DFT results

With HSE06 on r2SCAN geometries, we obtain for a Ga atom (bonded to 4 O; 3.26 Å from the defect) at an O vacancy holding one H (charge -1; as H on metal; the missing O was bonded to 2 In and 2 Zn; nearest metals Zn at 1.7 Å, Zn at 1.9 Å, In at 2.4 Å, Zn at 2.5 Å and Ga at 3.2 Å) in amorphous In-Ga-Zn-O (In:Ga:Zn = 3:1:1) (remark: such values missed their lab check; a learned potential made the glass; it may ionize in a larger cell; metals trap two of the electrons, and in HSE06 such forms are almost never as stable as charge +1; includes a lasting rearrangement of the glass) a quadrupole interaction constant C_Q of the ⁷¹Ga nucleus of 24.0 MHz.
Calculations on tin diffusion via vacancies in vanadium aluminum carbide (V2AlC) [P63/mmc] (Al-site substitutional–vacancy pair, vacancy also on the Al site) with RPBE on r2SCAN geometries (remark: not checked against measurements) yield an impurity–vacancy binding energy (positive if attractive) of 0.34 eV.
With HISS, we obtain for an O vacancy with 2 N in place of 2 O beside it near the interface of amorphous HfO2 on amorphous SiO2 (1.2 Å into the amorphous HfO2 from interface 1) (remark: one site in one model; shallow levels aren't counted; involves a charge at which two N have bonded as N2 or its anion; the defect moves or rebonds away from this site; a nearby site is lower; a lower state of another sort isn't counted) a q(EF = E_VBM), a-HfO2 of 6 e and a charge state of lowest formation energy at the conduction band minimum of amorphous HfO2 of -2 e.
Calculations on a C atom (in C4F5; bonded to 2 C and F; C-C 1.33 to 1.43 Å, C-F 1.36 Å) of reacted hexafluorobutadiene (split into F (on Hf) and C4F5 (on O)) on hydroxylated monoclinic HfO2(-111), with 2.3 terminal OH, 2.3 bridging OH and 2.3 H2O per nm² (coverage 0.76 per nm²) with r2SCAN ΔSCF on r2SCAN+rVV10 geometries (remark: its lab check passed, but had no case like this; other products may be lower) yield a C 1s binding energy (referenced to the vacuum level of the adsorbate-free surface, calibrated to one measured line) of 292.19 eV.
Calculations on (101) cleavage of titanium oxide (TiO2) [I41/amd] (anatase, symmetric O termination, cut across a 1.18 Å interplanar gap) with DFT (r2SCAN) (remark: on a k-mesh that may miss the band edges) yield a calculated Eg with the two halves rigidly pulled apart by 0.15 Å of 2.56 eV, a calculated Eg with the two halves rigidly pulled apart by 0.3 Å of 2.51 eV, a calculated Eg with the two halves rigidly pulled apart by 0.38 Å of 2.49 eV, a calculated Eg with the two halves rigidly pulled apart by 0.45 Å of 2.46 eV, a calculated Eg with the two halves rigidly pulled apart by 0.6 Å of 2.42 eV and a calculated Eg with the two halves rigidly pulled apart by 0.8 Å of 2.37 eV.
With optB88-vdW//rev-vdW-DF2, we obtain for C6H6-precovered Mo(110) (1.7 C6H6 per nm²) with adsorbed CH2OH (A = 1.75 nm²) (remark: the same calculation in rev-vdW-DF2 missed its lab check on clean surfaces) a formation energy E_f with respect to gaseous CH4, H2O and H2 of 0.54 eV.
With HSE06 on r2SCAN geometries, we obtain for zinc sulfide (ZnS) [P63mc] (wurtzite, uniaxial tension along [10-10], all other stress components relaxed) (remark: on a coarse k-mesh that may miss the band edges) an energy gap Eg at the strain of maximum r2SCAN stress of 2.55 eV.
Calculations on the gas-phase protolysis SiH2I2 + PH3 → PH2SiHI2 + H2 with r2SCAN-D4//ωB97X-D3(BJ) yield a heat of reaction ΔH at 298 K of -19.5 kJ mol⁻¹.